Compound  Symmetry  Theory  Remark  net magnetic moment μ [μ_B/atom]
Rb2InGe4As7  Pmn21, No. 31  r2SCAN+rVV10  -  0.0
Zr5PdSb3  P63/mcm  r2SCAN  -  0.0
Tl2Cu2S3  Pnma  r2SCAN  -  0.0
NaLiZnO2  C2/m  r2SCAN  -  0.0
Hf3ZrN  Cm  r2SCAN  -  0.0
LaPdGe  P63/mmc, No. 194  r2SCAN  -  0.0
PbZn16Si7O40  Cm  r2SCAN  -  0.0
Ba2Cu2HfS5  C2/m  HSE06  -  0.0
Mo5As4  I4/m, No. 87  r2SCAN+rVV10  -  0.0
Ba2CrTaO6  P63/mmc  r2SCAN  -  0.0
Ti2ZnN  P63/mmc, No. 194  r2SCAN  -  0.0
ThPtGa3  I4mm, No. 107  r2SCAN+rVV10  -  0.0
CaNi7Ge12O32  Cm, No. 8  r2SCAN+U  the magnetic order is undecided  0.0
CuGeAsSe  R3m  r2SCANh  -  0.0
Ti2C  Fd-3m  r2SCAN+rVV10  -  0.0
ScHf36Si17C18  P-6m2, No. 187  r2SCAN  -  0.0
CaGeSe2  Pm  r2SCAN  -  0.0
Ba15CdHf4Ti12O48  Cm, No. 8  HSE06  -  0.0
ZnAlSbS  R3m, No. 160  r2SCAN+rVV10  -  0.0
Cr11Si24As  F222, No. 22  r2SCANh  -  0.0
Sr23PdSn4O32  Cmmm  r2SCANh  the magnetic order is undecided  0.0
ordered Hf0.5Ti0.5Ru  P4/mmm, No. 123  r2SCAN  -  0.0
Na2In2GeSe6  Cc  r2SCAN  -  0.0
Mg4Mn5Te3O18  C2/c, No. 15  r2SCAN+U  -  0.0